Formula	Symmetry	System	Method	Remark	Result
reaction AlH(acac)* → Al(acac)* + H* on Al-terminated NiAl(100)	-	acac: acetylacetonate	harmonic transition-state theory on RPBE//rev-vdW-DF2	-	log10 of the forward rate constant in s⁻¹ (200 °C) 6.7; log10 of the forward rate constant in s⁻¹ (300 °C) 7.9; log10 of the forward rate constant in s⁻¹ (400 °C) 8.8; log10 of the backward rate constant in s⁻¹ (300 °C, per site at unit coverages) 9.9
zinc-blende GaP	-	Ti_Ga center, charge 0, spin 1/2, about D2 symmetry, nucleus: Ga with 4 P at 2.36 to 2.37 Å, 3.88 Å from the atom with the most spin, mean of 4 alike	r²SCAN on HSE06 geometries	the isotropic part lacks core polarization; in a test radical the isotropic part was over 25% off the all-electron value	isotropic ⁶⁹Ga hyperfine coupling a 3.43 MHz; axial ⁶⁹Ga hyperfine coupling b (A∥ = a + 2b) -0.49 MHz
hexagonal La2O3	#164	N_O–Zr_La center, charge +1, spin 1/2, on the O site with 6 La at a mean 2.73 Å, about C1 symmetry, nucleus: La with 6 O at 2.36 to 2.76 Å and 1 N at 2.81 Å, 2.81 Å from the atom with the most spin	DD-PBE0 on HSE06 geometries	this charge is never the stable one; the isotropic part lacks core polarization	isotropic ¹³⁹La hyperfine coupling a 17.0 MHz; axial ¹³⁹La hyperfine coupling b (A∥ = a + 2b) 14.1 MHz
Ce_Zn at the 180° domain wall parallel to (21-30) in hexagonal wurtzite ZnO	-	array of kinks spaced 2.5 cells apart on an IDB*, wall moves as the kinks move, defect of charge +2, wall area 89 Å²/defect	HSE06 on r²SCAN+rVV10 geometries	not checked against measurements; uncorrected for its images' field, which can attract the wall	binding energy to the wall (positive if they attract) 0.240 eV; size of its energy difference between the two domains 0.007 eV
monoclinic HfO2	#14	La_Hf–Li_i center, most stable geometry for each charge state	HSE06	the supercell may bias an open shell's anisotropy; not checked against measurements	transition level above the valence band top at a hydrostatic volume change of -1.5% (+2/+1) 0.258 eV; transition level above the valence band top at a hydrostatic volume change of +1.5% (+2/+1) 0.078 eV; transition level above the valence band top at -2% biaxial strain in the (001) plane (+2/+1) 0.179 eV; transition level above the valence band top at +2% biaxial strain in the (001) plane (+2/+1) 0.180 eV; transition level above the valence band top at -1% strain under uniaxial stress along [100] (+2/+1) 0.208 eV; transition level above the valence band top at +1% strain under uniaxial stress along [100] (+2/+1) 0.115 eV
PF3 on IrSi(011) (axes b < a < c), Si termination, precovered with 16.5 Si per nm²	-	surface cell area 1.57 nm²	optB88-vdW//rev-vdW-DF2	the same calculation in rev-vdW-DF2 missed its lab check on clean surfaces; it binds differently on the clean surface	change in adsorption energy from the clean surface (positive if weaker) 0.88 eV
trisilylamine adsorbed on β-Si3N4(0001) with 6.0 OH and 6.0 NH per nm²	-	molecular adsorption, coverage 0.67 nm⁻²	HSE06-D3//r²SCAN+rVV10	not checked against measurements; the surface is metastable, as it has a lower form	adsorption energy (negative if bound) -0.69 eV
a-GaZnO (Ga:Zn = 5:1)	-	O atom (neighbours Ga at 1.86 Å (which has 4 O), Ga at 1.87 Å (5 O), Ga at 1.87 Å (5 O)), non-defective cell, melt-quench realization 1, spectrum broadened by 1 eV, photon energies calibrated using the experimental ZnO peak	LAK with a full core hole on r²SCAN geometries	not checked against measurements; a learned potential made the glass	peak cross-section of the O K-edge absorption (1st of 3 peaks) 1.17 Mb; peak cross-section of the O K-edge absorption (2nd of 3 peaks) 1.22 Mb; peak cross-section of the O K-edge absorption (3rd of 3 peaks) 0.39 Mb
cubic TaC	#225	Ar_i center, ground-state configuration, Ar substitutes on the C sublattice and kicks the C atom out, 6 C + 6 Ta nearest neighbours, C atoms displaced from ideal positions	r²SCAN	-	Bader charge of Ar -0.25 e; Bader volume of Ar 13.4 Å³
Si(100)-2×1 fully covered by Br-Si-Si-Br dimers	-	one impact of a neutral 25 eV Cl atom, normal incidence, impact parameter 0.93 Å to Br (2.1 Å above the top) and 0.70 Å to Si (at the top), slab at 0 K	r²SCAN+rVV10 on r²SCAN geometries	not checked against measurements; one trajectory, not a mean	lasting energy change (of the relaxed slab holding the Cl and whatever left it, at rest, over the untouched slab and the free projectile) 3.04 eV
free-standing Hf0.5Zr0.5O2 slab (parent phase: polar orthorhombic Pca21, orientation: (111), cation layers: 5)	-	spontaneous polarization along c, Hf/Zr/Hf/Zr plane sequence, 2 OH⁻/45 Å² added to the + face, 2 H⁺/45 Å² to the − face	one-shot HSE06 on r²SCAN+rVV10 orbitals and geometries	not checked against measurements; sensitive to the arrangement of H; the k-mesh can miss a band edge	electron affinity (polarization's positive face) 0.93 eV
hydroxylated α-cristobalite SiO2(101) (single silanols, 4.9 OH/nm²)	-	band of the umbrella of CH3 bonded to Si (2 modes per cell) at the reacting site after the step O-H* + SiMe3(NEt2) → O-SiMe2(NEt2)* + CH4, cell area 1.6 nm²	PBEsol	not checked against measurements; the product may have lower forms; rough, from few k-points	infrared intensity (per cell, summed over both in-plane directions) 85 km/mol
B on Si's site with added H near the interface of HfO2 on Si(001)	-	8.6 Å into the Si from interface 1, the upper (001) face of Si against HfO2	TASK	one site in one model; one charge is only metastable; the passivant doesn't stay bonded at the defect; the same calculation in HSE06 missed its lab check	transition level above valence band of Si (-1/-2) 1.47 eV
the reaction SiF3CH3* → SiF2CH3* + F* on Mo/Si-terminated tetragonal MoSi2(110)	-	-	optB88-vdW//rev-vdW-DF2	not checked against measurements	reaction energy (each species adsorbed separately) -0.05 eV
4H-SiC	#186	P_Si–V_C center, quasi-cubic (k) C and Si sites, total magnetic moment 1 μ_B for q = +2 and 0 μ_B for q = +1, metastable configuration for q = +1	r²SCAN	-	mass-weighted displacement ΔQ between the charge states (+2/+1) 1.18 amu^½ Å; largest displacement of an atom between the charge states (+2/+1) 0.11 Å
a-InGaO (In:Ga = 2:1)	-	O atom (bonded to 4 In; 3.54 Å from the defect) at interstitial H (charge +1; as a hydroxyl; nearest metals In at 2.4 Å, In at 2.4 Å, In at 2.7 Å, Ga at 2.7 Å and Ga at 2.9 Å)	HSE06 on r²SCAN geometries	such values missed their lab check; a learned potential made the glass	quadrupole coupling C_Q of ¹⁷O 2.44 MHz